DFT results

Calculations on gaseous Si(CF3)Cl (name: chloro(trifluoromethyl)silicon) with binary-encounter-Bethe (BEB) theory on Hartree-Fock orbitals with an ωB97M-V threshold (remark: not checked against measurements) yield an electron-impact ionisation rate coefficient for Maxwellian electrons at kT = 2 eV of 1.7e-16 m³/s, an electron-impact ionisation rate coefficient for Maxwellian electrons at kT = 3 eV of 1.4e-15 m³/s, an electron-impact ionisation rate coefficient for Maxwellian electrons at kT = 5 eV of 9.8e-15 m³/s and an electron-impact ionisation rate coefficient for Maxwellian electrons at kT = 10 eV of 5.6e-14 m³/s.
With r²SCAN+rVV10, we obtain for isolated Pd atom on substrate-free 1T-PtSe2 single layer with a cross-layer Se vacancy pair on nearest-neighbour top and bottom sites (at the site where it adsorbs) a Q_B(Pd) of 0.08 e, a local magnetic moment on the Pd atom from Hirshfeld partitioning of 0.00 μ_B, a total magnetisation of 0 μ_B and a shortest palladium–platinum distance of 2.56 Å.
Calculations on gaseous Ta(SiH3)(CH3)3Cl with ωB97X-D3(BJ) yield a dipole moment μ of 2.05 D.
With ωB97X-D3(BJ), we obtain for gaseous CoI(CO) (name: carbonyliodocobalt) a net Hirshfeld charge on the Co atom of 0.25 e, a net Hirshfeld charge on the I atom of -0.30 e, a CO ligand charge (Hirshfeld) of 0.05 e, a Co Hirshfeld spin population of 2.05, an I Hirshfeld spin population of 0.01 and a Hirshfeld N_α − N_β for the carbonyl ligand of -0.06.
Calculations on H at a vacancy trap on the Ti sublattice of AlTi2C (space group P63/mmc) with r²SCAN (remark: not checked against measurements; the lone vacancy reconstructs, with one Al atom moved from its own site to a site of Ti) yield a log10 of the vacancy concentration per host atom required to trap 50% of the H at 100 °C of -11.7, a log10 of the vacancy concentration per host atom required to trap 50% of the H at 400 °C of -6.6 and a log10 of the vacancy concentration per host atom required to trap 50% of the H at 800 °C of -4.1.
With r²SCAN on HSE06 geometries, we obtain for copper replacing germanium (Cu_Ge) in tetragonal GeO2 (charge -1, spin 1, about D2h symmetry, nucleus: Cu with 6 O at 1.94 to 1.96 Å, part of the defect and with the most spin) a site spin magnetisation (Voronoi-cell integration) of 1.074 electrons.
With r²SCAN with half a core hole, we obtain for the mean spectrum of 32 random O atoms in In-Ga-Zn oxide (amorphous, 3:1:2 metal atomic ratio) (1 eV-broadened spectrum of the pristine material, energy-calibrated to the exp. ZnO peak) (remark: such values missed their lab check; a learned potential made the glass) an O K-edge absorption threshold (taken at a cross-section of 0.25 Mb) of 531.55 eV, an O K-edge XAS centroid (528–548 eV) of 538.65 eV, an energy of the 1st of 2 peaks in the oxygen K-edge X-ray absorption spectrum of 534.4 eV and an O K-edge photoabsorption peak location (no. 2 of 2) of 537.2 eV.
Calculations on Ba-doped SrTiO3 perovskite (4 Ba replacing Sr per 8 f.u.) (one quasi-random cell, (001) film at +3% biaxial strain, space group Ama2, pseudocubic axes a ≤ b) with r²SCAN+rVV10 (remark: not checked against measurements; for one orientation of the dopants; the cell is polar, so this may be a frozen ferroelectric's response; omits the quantum motion that keeps real SrTiO3 non-polar; includes local shifts around the defects) yield an ionic polarisation (point-charge model, formal valences) of 31.6 μC cm⁻².
Calculations on an O atom (bonded to 3 In and 1 Zn; 2.56 Å from the defect) (the lower in coupling of 2 such) at interstitial H (charge -1; as H on metal; nearest metals In at 1.9 Å, In at 1.9 Å, In at 2.5 Å, In at 2.8 Å and Zn at 3.3 Å) in In-Ga-Zn oxide (amorphous, 5:1:3 metal atomic ratio) with LAK on r²SCAN geometries (remark: such values missed their lab check; a learned potential made the glass; usually not the lowest form at this charge) yield a C_Q (e²qQ/h) of ¹⁷O of 1.28 MHz.
Calculations on SiI4 on an initially clean (110) surface of NiAl (non-dissociative adsorption, θ = 1.08 nm⁻²) with r²SCAN+rVV10 (remark: at best metastable, as a reacted form is lower in r2SCAN+rVV10) yield a shortest bond length between an I atom of the adsorbate and an Ni atom of the surface of 2.66 Å and a largest I-Si bond length change, adsorbed minus free molecule of 0.139 Å.
With HSE06, we obtain for a-In-Zn-O (In:Zn = 1:2) containing an H_i defect (remark: a learned potential made the glass; not checked against measurements) a σ of the lowest one-hop proton barrier to another O over sites, charge +1 of 0.25 eV.
With r²SCAN on HSE06 geometries, we obtain for a vacancy of Ga next to a vacancy of N in wurtzite GaN (space group P63mc) (charge +1, spin 1/2, about C1 symmetry, nucleus: Ga with 4 N at 1.93 to 1.96 Å, 1.93 Å from the atom with the most spin) a ⁶⁹Ga nuclear quadrupole coupling eQV_zz/h of 13.8 MHz and a site spin magnetisation (Voronoi-cell integration) of -0.007 electrons.
With LDA, we obtain for Ba-doped SrTiO3 perovskite (3 Ba replacing Sr per 4 f.u.) (lowest arrangement found, (110) film at -2% biaxial strain, space group Pmm2) (remark: not checked against measurements; for one orientation of the dopants) a strain energy relative to the unstrained cell of 54.6 meV per formula unit and an average in-plane stress σ_avg (> 0 for tension) of -8.0 GPa.
With r²SCAN, we obtain for an O atom (bonded to 1 In and 2 Zn; 3.76 Å from the defect) at an O vacancy (charge +2; the missing O was bonded to 1 In, 1 Ga and 2 Zn; nearest metals Zn at 2.1 Å, Zn at 2.3 Å, In at 2.5 Å, Zn at 3.0 Å and Ga at 3.1 Å) in a-InGaZnO4 model prepared by cooling at 3 K/ps (remark: such values missed their lab check; a learned potential made the glass; includes a lasting rearrangement of the glass) a C_Q (e²qQ/h) of ¹⁷O of 3.08 MHz and a quadrupolar asymmetry parameter η_Q of 0.22.
Calculations on the surface reaction CH3C(C)(CH3)NH2_ads → CH3C(CH3)NH2_ads + C_ads over Rh(111) with r²SCAN+rVV10//rev-vdW-DF2 (remark: not checked against measurements; the slab's lower magnetic state isn't used) yield a reaction energy for separately adsorbed reactants and products of 0.17 eV.
Calculations on an O vacancy near the interface of HfO2/SiO2 on Si(110) (0.5 Å into the amorphous SiO2 from interface 1, the upper (110) face of Si against SiO2, total charge 0, reaction: Si-Si + H2 → Si-H + H-Si) with r²SCAN+rVV10 (remark: one path at one site in one model; not checked against measurements) yield a forward activation energy of 1.17 eV, a reverse activation energy of 1.89 eV and a reaction energy, ΔE of -0.71 eV.